| Crystal | System | Functional | Remark | Result |
|---|---|---|---|---|
| wurtzite ZnS alloyed with Mg at 41.7% of the cation sites | σ = 0, monodomain, single SQS configuration, Zn28Mg20S48 | r²SCAN+rVV10 | - | clamped-ion piezoelectric stress constant e33 -0.57 C/m²; internal-strain term of e33 0.98 C/m²; clamped-ion C33 160 GPa |
| polar orthorhombic (Pca21) ZrO2 with Se on 3.12% of the anion sites | stress-free, Zr32O62Se2 cell, single domain, axis 1 the long one and 3 along the polarization as counted from fluorite | r²SCAN+rVV10 | - | clamped-ion piezoelectric stress constant e33 0.56 C/m²; internal-strain term of e33 -2.44 C/m²; clamped-ion C33 387 GPa |
| calcium- and zirconium-codoped wurtzite GaN, with 16.7% and 16.7% of cation sites occupied, respectively | (0001)-oriented film at +2% biaxial strain, single Ga32Ca8Zr8N48 special quasirandom structure, monodomain | r²SCAN+rVV10 | - | clamped-ion piezoelectric stress constant e33 -0.72 C/m²; internal-strain term of e33 2.67 C/m²; clamped-ion C33 331 GPa |
| polar orthorhombic (Pca21) Hf0.5Zr0.5O2 with Ag on 6.25% of the cation sites and compensating vacancies on 4.69% of the O sites | zero external stress, one Hf15Zr15Ag2O61 SQS supercell, one domain, index 1 for the long axis and 3 for the polar axis, pointing along P relative to fluorite | r²SCAN+rVV10 | functionals disagree widely | clamped-ion piezoelectric stress constant e33 0.50 C/m²; internal-strain term of e33 -1.03 C/m² |
| polar orthorhombic (Pca21) HfO2 with Sc on 6.25% of the cation sites and H on 3.12% of the anion sites | stress-free, one quasi-random Hf30Sc2O62H2 cell, single domain, axis 1 the long one and 3 along the polarization as counted from fluorite | r²SCAN+rVV10 | - | clamped-ion piezoelectric stress constant e33 0.60 C/m²; internal-strain term of e33 -1.85 C/m²; clamped-ion C33 445 GPa |